Calculated properties

Within PBEsol, ordered Ge$_{0.75}$Sn$_{0.25}$ [P$\bar{6}$m2] (remark: doubtful; metallic, and in good metals electrons carry most of the heat; the lattice part leaves out scattering by electrons, so may be too high) is found to have a lattice thermal conductivity parallel to c (300 K) of 13.22 W/(m·K). Within PET-MAD-S 1.6 (machine-learned potential), Cs$_2$SnZn$_2$Te$_4$ [C2/m] is found to have an enthalpy of formation of -0.80 eV atom⁻¹. Ni$_3$Au$_2$Bi [P$\bar{6}$m2] was studied in LDA, where its electronic DOS in a window of about ±0.2 eV centered on the Fermi energy equals 0.839 states/eV per atom. CuSiSbS [R3m] (cell parameters taken from CuSiAsS) was studied in HSE06, where its theoretical minimum direct band gap equals 1.758 eV. Within PBEsol, Ba2WO5 [Pnma] (+1% uniaxial strain along [001]) is found to have a ΔE vs. the undeformed cell of 0.570 meV per atom and a uniaxial stress (tension positive) of 1.222 GPa. Pb$_5$SnTe$_6$ [C2/m] was studied in PET-MAD-S 1.6 (machine-learned potential), where its bulk modulus equals 38 GPa. CGe$_3$Si$_6$ [Imm2] was studied in r2SCAN, where its volume per atom equals 18.9 Å³/atom. Within HSE06, WCdAl$_2$ [I4/mmm] is found to have a theoretical VBM–CBM gap of 0.00 eV. Within WC, InAsO$_4$ [Cmcm] is found to have a volume per atom of 13.1 Å³/atom. SrLaF$_5$ [C2/c] was studied in HSE06, where its theoretical VBM–CBM gap equals 9.10 eV. CsY$_2$TlSe$_4$ [P$\bar{6}$m2] was studied in LDA (remark: without LO-TO splitting), where its highest-frequency Γ mode without LO–TO splitting equals 232 1/cm. CdPb$_3$Ga$_4$O$_{10}$ [P1] was studied in AM05, where its theoretical VBM–CBM gap equals 2.17 eV. Within HSE06, Al$_5$N$_3$O$_3$ [Pmm2] is found to have a theoretical VBM–CBM gap of 5.04 eV. Pb3CdSe2Te2 [R3m] was studied in rev-vdW-DF2 (remark: doubtful: it includes the strain energy of another functional's geometry), where its enthalpy of formation equals -0.49 eV atom⁻¹. ordered Cd$_{0.25}$Hg$_{0.5}$Zn$_{0.25}$S [I$\bar{4}$2m] was studied in PBEsol, where its enthalpy of formation equals -0.46 eV atom⁻¹. Ta$_6$NiPt$_3$ [Amm2] was studied in r2SCAN, where its average distance between Pt and its 9 nearest neighbours equals 2.767 Å. Within TM, Sr2NbO4 [I4/mmm] is found to have an electronic DOS in a window of about ±0.2 eV centered on the Fermi energy of 0.426 states/eV per atom. Within r2SCAN, Rh$_2$ZnAl [P4/mmm] is found to have a volume per atom of 13.2 Å³/atom. BaSrGe [F$\bar{4}$3m] was studied in PET-MAD-S 1.6+D3(BJ) (machine-learned potential), where its bulk modulus equals 29 GPa. Within PBEsol, ordered K$_{0.25}$Rb$_{0.75}$ClF [Amm2] is found to have a G$_{VRH}$ of 8.89 GPa, an E$_{VRH}$ of 23.51 GPa, a maximum zone-centre vibrational frequency of the computational cell of 427.1 1/cm, an alloy formation enthalpy from the I4/mmm parent compounds RbClF and KClF of 3.442 meV per atom, a VRH Poisson's ratio of 0.322 and a longitudinal sound velocity v$_l$ (polycrystalline) of 3.361 km/s. CdP$_2$ [I4$_1$22] was studied in SCAN (remark: doubtful: it includes the strain energy of another functional's geometry), where its enthalpy of formation equals -0.15 eV atom⁻¹. ordered In$_{0.25}$Ga$_{0.75}$P$_{0.75}$As$_{0.25}$ [R3m] (cell parameters taken from InGa$_3$P$_3$Sb) was studied in HSE12s, where its theoretical VBM–CBM gap equals 0.79 eV. BaPdSn$_2$ [R$\bar{3}$m] was studied in PBEsol, where its bulk modulus equals 56 GPa. PNO [I212121] was studied in r2SCAN+D4, where its lowest Γ-point phonon frequency excluding acoustic modes (imaginary reported as negative) equals 235.3 1/cm, its mean high-frequency relative permittivity equals 3.070 and its long-wavelength refractive index n$_∞$ averaged over polarisation directions equals 1.752. Within HSE12s, Zn2HgBeMg2Te6 [C2] is found to have a theoretical VBM–CBM gap of 2.16 eV. pyrite-type PtN$_2$ was studied in r2SCAN+D3(BJ)-ATM, where its lowest Γ-point phonon frequency excluding acoustic modes (imaginary reported as negative) equals 180.6 1/cm, its mean high-frequency relative permittivity equals 17.49, its long-wavelength refractive index n$_∞$ averaged over polarisation directions equals 4.183 and its optical anisotropy Δn (n$_e$ − n$_o$) equals 0.000. Within LDA+SOC, LiCaP [P$\bar{6}$m2] is found to have an electron effective mass m* of 0.63 mₑ. rutile SnO$_2$ [P4$_2$/mnm] (+1.2% shear deformation between [001] and [110]) was studied in r2SCAN, where its lowest Γ-point phonon frequency excluding acoustic modes (imaginary reported as negative) equals 119.4 1/cm. D022 VNi$_3$ [I4/mmm] was studied in LDA (remark: doubtful: the average over energy may be far from the value at the Fermi level itself, and can even change the other way), where its electronic DOS in a window of about ±0.2 eV centered on the Fermi energy equals 0.672 states/eV per atom. Y$_6$WO$_{12}$ [R$\bar{3}$] (-2.4% uniaxial deformation along [0001]) was studied in DD-RSH-CAM, where its theoretical minimum direct band gap equals 6.038 eV. Zr$_2$N [R$\bar{3}$m] was studied in BLYP, where its volume per atom equals 17.0 Å³/atom. MgLaNS [R3m] was studied in PET-MAD-S 1.6 (machine-learned potential), where its volume per atom equals 18.2 Å³/atom.